HSE06 on r²SCAN geometries run on amorphous oxide with a metal composition of In:Ga:Zn = 1:3:2, Ga atom (bonded to 4 O; 3.28 Å from the defect) at an O vacancy (charge +2; the missing O was bonded to 2 Ga and 1 Zn; nearest metals Ga at 1.9 Å, Zn at 2.6 Å, Ga at 2.6 Å, Ga at 3.3 Å and Zn at 3.4 Å) (remark: such values missed their lab check; a learned potential made the glass) finished: quadrupole coupling C_Q of ⁷¹Ga = -18.9 MHz
HISS run on missing Si atom close to the Si3N4/Si(111) heterointerface, 3.7 Å into Si from interface 1, 4-fold Si-coordinated site (remark: one site in one model; a metastable level in HSE06; the defect moves or rebonds away from this site; the same calculation in HSE06 missed its lab check) finished: transition level above valence band of Si (+2/+1) = 0.29 eV
LAK on r²SCAN geometries run on Cu-doped CdTe (F-43m, 4.5×10²⁰ cm⁻³, 3.12% of Cd sites substituted), regular array of uncharged dopant atoms, r2SCAN+rVV10-optimized cell of the undoped host, spin-orbit effects omitted (remark: the same calculation in HSE06 missed its lab check) finished: computed change in the band gap (undoped host with as many holes in jellium) = 0.007 eV, rise of the absorption edge (undoped host with as many holes in jellium) = 0.257 eV, optical effective mass (undoped host with as many holes in jellium) = 0.622 m_e, unscreened plasma energy (undoped host with as many holes in jellium) = 1.00 eV
transition-state theory with Eckart tunneling on CCSD(T)//ωB97X-D3(BJ) run on protonolysis reaction Sn(CH3)4(g) + HCOOH(g) → Sn(HCOO)(CH3)3(g) + CH4(g) (remark: the same calculation in ωB97M-V missed its lab check on rates; its basis overbinds saddles with such heavy atoms, so the barrier is probably too low) finished: log10 of the rate constant in cm³ molecule⁻¹ s⁻¹ (100 °C, high-pressure limit) = -29.1, log10 of the rate constant in cm³ molecule⁻¹ s⁻¹ (200 °C, high-pressure limit) = -26.0, log10 of the rate constant in cm³ molecule⁻¹ s⁻¹ (300 °C, high-pressure limit) = -23.9, log10 of the rate constant in cm³ molecule⁻¹ s⁻¹ (400 °C, high-pressure limit) = -22.4
DD-r²SCAN run on alpha-aluminium oxide, substitutional zinc impurity at the aluminum site complexed with a substitutional silicon impurity at the aluminum site, lowest formation energy configuration for each q (remark: the supercell may bias an open shell's anisotropy; not checked against measurements) finished: lowest principal value of the elastic dipole (positive if it expands the crystal) (charge +1, Fermi level at the valence band top) = -3.1 eV, middle principal value of the elastic dipole (positive if it expands the crystal) (charge +1, Fermi level at the valence band top) = 0.7 eV, highest principal value of the elastic dipole (positive if it expands the crystal) (charge +1, Fermi level at the valence band top) = 8.3 eV
r²SCAN + T-matrix and Boltzmann transport run on beta-Si3N4 (P63/m), interstitial Fe, neutral, 2 unpaired electrons, 1e20 defects/cm³, averaged over directions (remark: this method missed its lab check; leaves out scattering by the defect's spin or reorientation; may not be converged in the phonon mesh; this method makes the pure crystal's conductivity far too high; rough, as an atom is too loosely held to be harmonic) finished: lattice thermal conductivity at 300 K (with only the defect's force-constant change, as if it had no mass) = 124 W/(m K)
HISS run on Ga vacancy near the interface of SiO2 on polar GaN, 1.2 Å into the GaN from interface 2, the N face, (000-1), of GaN against SiO2, at a site bonded to 4 N, Fermi level at the VBM of GaN, against α-Ga (remark: one site in one model; includes a wider rearrangement of the stack; not converged with the cell's size; a hybrid's energy for a metal is a doubtful reference; not checked against measurements) finished: formation energy (charge +4) = 1.03 eV, formation energy (charge +3) = 0.80 eV, formation energy (charge +2) = 2.01 eV, formation energy (charge +1) = 3.97 eV, formation energy (charge 0) = 5.76 eV
RPBE-D3//r²SCAN+rVV10 run on ZnEt2 adsorbed on GaN(0001), with three Cl for every four top Ga atoms, coverage 0.95 per nm², intact (remark: not checked against measurements; the slab has an unscreened polarization field) finished: adsorption energy (negative if bound) = -0.41 eV
optB88-vdW//rev-vdW-DF2 run on Al(acetylacetonato)(CH3)2 on a (111)-oriented Mo substrate, acac: acetylacetonate (remark: the same calculation in rev-vdW-DF2 missed its lab check) finished: formation energy (against Al(s), CH4(g), H2O(g) and H2(g)) = 1.07 eV
r²SCAN run on amorphous In-Zn oxide (In:Zn = 5:1), O atom (bonded to 1 In and 3 Zn; 3.67 Å from the defect) at interstitial H (charge -1; as H on metal; nearest metals In at 1.9 Å, In at 2.0 Å, In at 2.9 Å, Zn at 3.1 Å and Zn at 3.4 Å) (remark: such values missed their lab check; a learned potential made the glass; usually not the lowest form at this charge) finished: quadrupole coupling C_Q of ¹⁷O = 1.90 MHz, field-gradient asymmetry η = 0.76
LAK on r²SCAN geometries run on Ga2O3 with an amorphous structure, Ga atom (bonded to 5 O; 3.24 Å from the defect) at interstitial H (charge +1; as a hydroxyl; nearest metals Ga at 2.4 Å, Ga at 2.5 Å, Ga at 2.5 Å, Ga at 2.6 Å and Ga at 3.0 Å) (remark: such values missed their lab check; a learned potential made the glass) finished: quadrupole coupling C_Q of ⁷¹Ga = 15.9 MHz
r²SCAN run on Mg segregant at the N-terminated Mo(110)/TiN(111) coincidence interface, minimum-energy site, areal solute density 1/0.98 nm⁻², commensurate 14:13 surface cells, θ = 0.8°, ε(TiN) = 0.2%, -2.7% (remark: an idealized interface, with no sites tried inside the TiN) finished: shortest Mg-N distance from the solute = 2.11 Å, shortest Mg-Mo distance from the solute = 2.70 Å, Bader charge of the Mg solute = 1.65 e, Voronoi volume of the Mg solute = 13.7 Å³
HSE06-D3(BJ)//r²SCAN+rVV10 run on clean anatase TiO2 (001) slab, etch step CF3I(g) → CF3 (on 1 O and 1 Ti) + I (on 1 Ti), with the surface's Ti-O parted (CF3I breaking its C-I bond), A = 1.28 nm² per surface cell (remark: not checked against measurements; the surface is metastable, as it has a lower form) finished: adsorption energy before reaction (negative if bound) = -1.07 eV, reaction energy (from the separated reactants to the product) = -2.87 eV
LAK on r²SCAN geometries run on amorphous ternary oxide containing indium and gallium in a mole ratio of 1 to 2, O atom (bonded to 3 In; 3.08 Å from the defect) at an O vacancy holding one H (charge +1; as H on metal; the missing O was bonded to 1 In and 2 Ga; nearest metals Ga at 1.7 Å, In at 2.2 Å, Ga at 2.4 Å, In at 3.2 Å and Ga at 3.6 Å) (remark: such values missed their lab check; a learned potential made the glass) finished: quadrupole coupling C_Q of ¹⁷O = 3.67 MHz
DD-r²SCAN run on zinc-blende CdTe (F-43m), interstitial Te, net spin 1 μB at charge +1 and 0 μB at charge 0 (remark: such values missed their lab check) finished: vertical emission energy if radiative (electron capture at charge +1) = 1.09 eV, vertical photoionization energy (electron release from charge 0) = 1.62 eV, vertical emission energy if radiative (hole capture at charge 0) = 0.18 eV, vertical photoionization energy (hole release from charge +1) = 0.71 eV
r²SCAN molecular dynamics run on molybdenum(IV) sulfide (MoS2), S primary knock-on atom (PKA), 2H stacking, PKA with 3 bonded Mo, 150-atom cell, 0 K, lattice from r2SCAN+rVV10, launched along [-1 0.24 0.76 0.03] (38° from a bonded neighbour), path 0.9 Å from the S atom 3.0 Å in front finished: greatest kinetic energy of any other atom (after a recoil of 20.6 eV) = 2.6 eV
one-shot HSE06 on r²SCAN+rVV10 orbitals and geometries run on free-standing 9-cation-layer (11-20) slab of hexagonal P-3m1 La2O3, indices defined for lattice constants 3.9, 3.9, 6.1 Å, nothing adsorbed (remark: this method missed its lab check; the k-mesh can miss a band edge) finished: ionisation energy (from the bulk band edge, mean of both faces) = 5.08 eV
r²SCAN+rVV10 run on a Ge dangling bond (backed by three Ge) near the interface of SiO2 on Ge(001), 1.1 Å into the Ge from interface 2, total charge 0, reaction: Ge• + H2O → Ge-OH + H (remark: one path at one site in one model; the released atom ends up bonded, not free; a higher saddle may be missing; not checked against measurements) finished: forward barrier = 1.71 eV, reverse barrier = 0.67 eV
HSE06 run on zinc-blende ZnS, substitutional niobium impurity at the zinc site finished: distance from the Nb atom to its nearest neighbour, S (charge +3) = 2.28 Å, displacement of the Nb atom from the lattice site (charge +3) = 0.06 Å, distance from the Nb atom to its nearest neighbour, S (charge +2) = 2.35 Å, displacement of the Nb atom from the lattice site (charge +2) = 0.06 Å, distance from the Nb atom to its nearest neighbour, S (charge +1) = 2.39 Å, displacement of the Nb atom from the lattice site (charge +1) = 0.05 Å
r²SCAN run on titanium mononitride (TiN) (Fm-3m), added Pt atom, kick-out configuration on an N site finished: Bader charge of Pt = -1.30 e, magnetic moment of Pt = 0 μB, relaxation volume = 27.3 Å³, shortest Pt-Ti distance = 2.34 Å, shortest Pt-N distance = 2.94 Å
CCSD(T)//ωB97X-D3(BJ) run on the gas-phase ion-pair formation e⁻ + SiH(NMe2)2 → SiH(NMe2)⁻ + NMe2⁺ (rearranged) + e⁻ (remark: not checked against measurements) finished: thermochemical threshold energy at 0 K = 7.86 eV
GGA-PBEsol run on Ga-Lu co-doped h-BN-like AlN (4.17% Ga, 4.17% Lu of cation sites), constrained to be planar, σ = 0, single SQS configuration, Al44Ga2Lu2N48 (remark: not checked against measurements) finished: energy relative to the wurtzite phase = 191.8 meV per formula unit
PBEsol ΔSCF on r²SCAN+rVV10 geometries run on pristine InP (110) facet, surface P atom (bonded to H and 3 In; 0.4 Å below the adsorbate-free surface's top heavy atom) beside the adsorbed product of the step H2O → OH* + H* (H2O dissociates at a bond to H), adsorption density 0.68 nm⁻² (remark: its lab check passed, but had no case like this; the product may have lower forms) finished: core-level P 2p3/2 binding energy (from the vacuum level of the adsorbate-free surface, calibrated to one measured line) = 134.12 eV, core-level P 2p3/2 binding-energy shift (relative to the substrate's own line) = 0.61 eV
HSE06 ΔSCF run on amorphous SiO2 on an amorphous InGaZnO4 substrate (structural model 2), In atom (bonded to 5 O at 2.05 to 2.21 Å; 5.7 Å from the defect's centre; 3.4 Å into the amorphous InGaZnO4 from the interface) at an O vacancy with added H (charge +3; 0.6 Å into the amorphous InGaZnO4 from the interface) in a stack (remark: atoms' shifts narrowly missed their lab check; one small model of the interface; includes a wider rearrangement of the stack; atoms move off their sites; the passivant doesn't stay bonded at the defect) finished: core-level In 3d binding-energy shift (relative to the mean line inside the amorphous InGaZnO4 without the defect) = 0.81 eV
GGA-PBEsol run on clean Si(001)-(2×1) surface, band of the wag of SiH2 bonded to C and Ge (mixed with the rock of CH3 bonded to Si; Si-C stretch of CH3 bonded to Si; one mode per cell) at the reacting site after the step SiH3CH3(g) → SiH2CH3* + H* (at neighbouring atoms of two dimers in one row (bare Si and bare Ge)), A_cell = 2.4 nm² (remark: the product may have lower forms) finished: harmonic wavenumber = 636 cm-1
HISS run on a Si vacancy near the interface of SiO2 on Si(001) (model 3), 4.9 Å into the Si from interface 1, at a site bonded to 4 Si (remark: one site in one model; shallow levels aren't counted; a nearby site is lower; a lower state of another sort isn't counted; a broken-symmetry spin state) finished: stable charge with the Fermi level at the VBM of Si = 1 e, stable charge with the Fermi level at the CBM of Si = -2 e
r²SCAN run on cubic Y2O3 (Ia-3), Si on Y's site next to interstitial H, charge +2, on the Y site with 6 O at 2.25 to 2.33 Å, atom: Y with 6 O at 2.22 to 2.45 Å and 1 H at 2.33 Å, 2.3 Å from the defect finished: Bader charge of Y (ground state) = 2.20 e, change in the Bader charge of Y (from the perfect crystal) = 0.00 e
HSE06 on r²SCAN geometries run on amorphous oxide with a metal composition of In:Ga:Zn = 2:3:1, O atom (bonded to 2 In and 1 Ga; 2.94 Å from the defect) at an O vacancy holding one H (charge +1; as H on metal; the missing O was bonded to 2 In and 2 Ga; nearest metals Ga at 1.9 Å, Ga at 2.4 Å, In at 2.4 Å, In at 2.8 Å and In at 3.4 Å) (remark: such values missed their lab check; a learned potential made the glass) finished: quadrupole coupling C_Q of ¹⁷O = 5.30 MHz
HSE06 run on 4H-SiC (P63mc), B on Si's site next to Ga on Si's site, in its lowest form at each charge (remark: not checked against measurements) finished: change in formation energy at a hydrostatic volume change of -1.5% (charge -1, Fermi level at the valence band top) = -44 meV, change in formation energy at a hydrostatic volume change of +1.5% (charge -1, Fermi level at the valence band top) = 39 meV, change in formation energy at -2% biaxial strain in the (001) plane (charge -1, Fermi level at the valence band top) = -269 meV, change in formation energy at +2% biaxial strain in the (001) plane (charge -1, Fermi level at the valence band top) = 16 meV, change in formation energy at -1% strain under uniaxial stress along [100] in the most favourable orientation (charge -1, Fermi level at the valence band top) = -124 meV, change in formation energy at +1% strain under uniaxial stress along [100] in the most favourable orientation (charge -1, Fermi level at the valence band top) = -33 meV
r²SCAN run on amorphous ternary oxide containing gallium and zinc in a mole ratio of 5 to 1, Ga atom (with a share of the trapped electrons; neighbours O at 1.84, 1.93 and 2.10 Å; nearest metal Ga at 2.49 Å; 1.67 Å from the defect) at an O vacancy (charge 0; the missing O was bonded to 3 Ga; nearest metals Ga at 1.2 Å, Ga at 1.7 Å, Ga at 2.6 Å, Ga at 3.1 Å and Ga at 3.1 Å) (remark: such values missed their lab check; a learned potential made the glass; includes a lasting rearrangement of the glass; the sign means little, as η is near 1) finished: quadrupole coupling C_Q of ⁷¹Ga = 27.6 MHz, field-gradient asymmetry η = 0.88
rev-vdW-DF2 run on the reaction AlCl3* → AlCl2* + Cl* on Al/Sc-terminated Al3Sc(111) precovered with 3.0 (Cp) per nm², 2.03 nm² cell (remark: the saddle has no imaginary mode on a rigid slab; the surface itself rearranges; may include a further rebuilding of the surface) finished: Al-Cl distance in the transition state (breaking bond) = 2.36 Å, net Bader charge on the adsorbate in the transition state = -1.15 e, zero-point correction to the forward barrier = -0.01 eV
r²SCAN+rVV10 run on gallium-doped Hf0.25Zr0.75O2 in the polar Pca2_1 phase, Ga on 6.25% of cation sites with compensating V_O on 1.56% of O sites, fully relaxed (zero stress), one Zr23Hf7Ga2O63 SQS realization, single ferroelectric domain, Voigt axes 1 ∥ long lattice vector and 3 ∥ P counted from fluorite (remark: not checked against measurements) finished: piezoelectric constant d33 = -1.5 pm/V, piezoelectric constant d31 = -2.5 pm/V, piezoelectric constant d32 = -3.4 pm/V, piezoelectric constant d15 = -3.3 pm/V, piezoelectric constant d24 = 13.5 pm/V, piezoelectric constant d33,f of a clamped film (along c) = -3.32 pm/V